First-principles data

Crystal & Symmetry & Method & Remark & Directionally averaged hole effective mass (harmonic mean) [mₑ] \\
\hline
orthorhombic Rb₆Cl₅Br & Cmmm, orthorhombic & GGA-PBEsol & doubtful & 1.422 \\